Computed values

[r2SCAN+U+rVV10] Hg2NiF8 (space group C2/m): convex hull distance ΔE_hull = 11 meV per atom, ρ = 7.24 g/cm3, energy of formation including the spin-orbit interaction = -1.593 eV per atom
[r2SCAN meta-GGA] O7Tb2Ti2 (space group Fd-3m): m*_DOS (electrons) = 1.7 mₑ, CB effective density of states at 300 K = 5.6e+19 per cm³, splitting between the lowest and second-lowest conduction bands = 0.00 eV, effective mass (holes) = 1.3 mₑ, mh* (DOS) = 5.4 mₑ, NV (300 K) = 3.1e+20 per cm³
[r2SCAN meta-GGA] NZP-type Hf2KO12P3: average QTAIM charge of K = 0.90 e, average QTAIM charge of Hf = 2.86 e, average QTAIM charge of P = 3.92 e, average QTAIM charge of O = -1.53 e
[r2SCAN meta-GGA] YScCu2 (space group P4/mmm): Y 4d orbital occupancy per atom = 2.3, band center ε_4d − EF of occupied Y states = -1.93 eV, Sc 3d orbital occupancy per atom = 1.9, band center ε_3d − EF of occupied Sc states = -1.88 eV, Cu 3d orbital occupancy per atom = 9.7, band center ε_3d − EF of occupied Cu states = -3.25 eV
[r2SCAN + spin-orbit coupling] Cs2CuP (space group Cmcm): r2SCAN Eg w/ SOC = 1.02 eV
[r2SCAN+U shifted to the HSE06 gap] CdCl6MnNa2 (space group R3): n∞ = 1.74, ion-clamped dielectric constant = 3.04, real part of the complex refractive index at 589 nm = 1.78, birefringence Δn at long wavelengths = 0.002, Δn(589 nm) = 0.001, νd = 34
[r2SCAN+rVV10] Sr2InGeTe5 (space group Cmc21): first-neighbor distance r(Ge–Te) = 2.68 Å, first-neighbor distance r(In–Te) = 2.75 Å, first-neighbor distance r(Sr–Te) = 3.33 Å
[r2SCAN meta-GGA] Y3ScPd4 (space group Pmmm): intraband plasma frequency = 5.61 eV, RMS Fermi velocity = 6.57 ×10⁵ m/s, ρ0λ product = 10.6 ×10⁻¹⁶ Ω m², ωp,min = 5.10 eV, max. plasma freq. = 6.05 eV, product of resistivity and electron mean free path along the most favourable axis = 9.38 ×10⁻¹⁶ Ω m²